tetragonal Sr2InGa4Al3 (P-4m2) | r2SCAN | reflectance at 450 nm: 64 % | reflectance at 550 nm: 58 % | reflectance at 633 nm: 59 % | reflectance at 650 nm: 58 %
tetragonal GdURu2 (P4/mmm) | r2SCAN | reflectance at 450 nm: 56 % | reflectance at 550 nm: 53 % | reflectance at 633 nm: 55 % | reflectance at 650 nm: 55 %
PuNi2Si2 (I4/mmm) | r2SCAN | reflectance at 450 nm: 40 % | reflectance at 550 nm: 40 % | reflectance at 633 nm: 45 % | reflectance at 650 nm: 47 %
Zr2ZnC (R-3m) | r2SCAN | reflectance at 450 nm: 48 % | reflectance at 550 nm: 37 % | reflectance at 633 nm: 45 % | reflectance at 650 nm: 45 %
orthorhombic Ti4Ta2Ge5 (Ibam) | r2SCAN | reflectance at 450 nm: 47 % | reflectance at 550 nm: 52 % | reflectance at 633 nm: 52 % | reflectance at 650 nm: 52 %
cubic Lu4Ru7Ge6 (Im-3m) | r2SCAN | reflectance at 450 nm: 46 % | reflectance at 550 nm: 53 % | reflectance at 633 nm: 54 % | reflectance at 650 nm: 55 %
orthorhombic Cu6GaSi (Pmm2) | r2SCAN | reflectance at 450 nm: 47 % | reflectance at 550 nm: 40 % | reflectance at 633 nm: 74 % | reflectance at 650 nm: 78 %
orthorhombic ThNiCd (Cmcm) | r2SCAN | reflectance at 450 nm: 57 % | reflectance at 550 nm: 60 % | reflectance at 633 nm: 60 % | reflectance at 650 nm: 60 %